First-principles data

(100)-oriented orthorhombic copper germanide surface, d_slab = 4.2 Å | GGA-PBEsol | surface energy σ 1.17 J m-2
ordered Ag2SiSe0.5S0.5Te2 [Cm, #8] | HSE | theoretical band gap E_g 1.26 eV
CuAl3 [R-3m, #166] | r²SCAN | density of electronic states g(E) within roughly 0.2 eV on either side of the Fermi level 0.348 states/eV per atom
La2Ir3PtSn4 [P-4m2], neutral Ir vacancy (5-fold site), 30-atom cell, from the pure elements | BEEF-vdW (remark: doubtful: it includes the strain energy of another functional's geometry) | defect formation energy 0.58 eV
CdZn2O3 [I-4m2, #119] | r²SCAN | lattice constant a 3.315 angstrom | lattice parameter c 14.35 angstrom
SrCaNF [R3m, #160] | HSE | E_f -1.96 eV atom⁻¹
CaAuAl2 [Cmcm, #63], In substituting for Al, sublattice concentration 1/16 | HSE | density of electronic states g(E) within roughly 0.4 eV on either side of the Fermi level 0.265 states/eV per atom
Y6Pd4MgGa [I4/mmm, #139] | SevenNet-l3i5 (machine-learned potential) | isotropic shear modulus μ (Hill approximation) 16.82 GPa | Young's modulus (Voigt–Reuss–Hill average) 46.67 GPa | highest Gamma-point phonon wavenumber of the calculated cell 207.2 1/cm | mixing enthalpy with respect to P4/mmm Y3Pd2Mg and P4/mmm Y3Pd2Ga 1.675 meV per atom | Hill-averaged Poisson ratio 0.388 | v_L (polycrystal) 3.791 km/s
Zn2OS [I-42d] | r2SCAN+rVV10 | atomic volume 15.1 Å³ per atom
CrB-type scandium monosilicide | vdW-DF3-opt1 | density of electronic states g(E) within roughly 0.4 eV on either side of the Fermi level 0.529 states/eV per atom
HfZrBi [Pnma, #62], Mg substituting for Bi, sublattice concentration 1/8 | MS-B86bl (remark: doubtful: it includes the strain energy of another functional's geometry) | substitution energy E_sub 1.91 eV
cubic scandium oxide [Ia-3, #206], H substituting for O, sublattice concentration 1/24 | GGA-PBEsol | net spin magnetic moment per cell 0.962 Bohr magnetons | highest spin moment of any atom 0.121 Bohr magnetons
TiNb2Mo4Al [R-3m, #166] | GGA-PBEsol | K_0 207 GPa
Ca3NiAl3Si2 [P-62m, #189] | r²SCAN | lattice constant a 6.860 angstrom | lattice parameter c 4.309 angstrom | volumetric mass density 2.989 g/cm3 | average nearest-neighbor distance 2.744 angstrom | shortest interatomic contact 2.678 angstrom
V3RhPt4 [Amm2] | r²SCAN | atomic volume 14.1 Å³ per atom
ordered In0.375Ga0.625Sb [Pmm2, #25], neutral Ga antisite on the In site (site 3 of 3), vs. pure elements, 32 atoms/cell | GGA-PBEsol | defect formation energy -0.14 eV
LaPd2O4 [I4_1/a, #88], neutral La monovacancy, 28-atom simulation cell | GGA-PBEsol | density of electronic states g(E) within roughly 0.4 eV on either side of the Fermi level 0.722 states/eV per atom
ordered W0.5Mo0.5S1.5Se0.5 [P2/m, #10], 2D sheet, thickness of 2 layers | DFT-LDA | electron affinity (EA) 4.36 eV
Si11C [Pmm2, #25], neutral Si interstitial, supercell size: 48 atoms, chemical potential limit: Si-rich | GGA-PBEsol | defect formation energy 1.23 eV
hafnon (hafnium silicate), Cd substituting for Si, sublattice concentration 1/6 | GGA-PBEsol | net spin magnetic moment per cell 1.999 Bohr magnetons | highest spin moment of any atom 0.374 Bohr magnetons
(11-20)-oriented CaSn2 surface [R-3m, #166], d_slab = 8.8 Å | r²SCAN | vacuum work function 3.88 eV
ordered NbAs0.25P0.75 [Cm, #8], Te substituting for As (site 1 of 2), sublattice concentration 1/4 | GGA-PBEsol (remark: doubtful: the average over energy may be far from the value at the Fermi level itself, and can even change the other way) | density of electronic states g(E) within roughly 0.4 eV on either side of the Fermi level 0.286 states/eV per atom
(010)-oriented ordered AgTe0.5SSe0.5 surface [Cmc2_1, #36], d_slab = 4.2 Å | HISS | ionization potential 5.96 eV
(010)-oriented ZrMoGe surface [Pnma, #62], d_slab = 5.3 Å | PET-MAD-S 1.6 (machine-learned potential) | surface energy σ 2.45 J m-2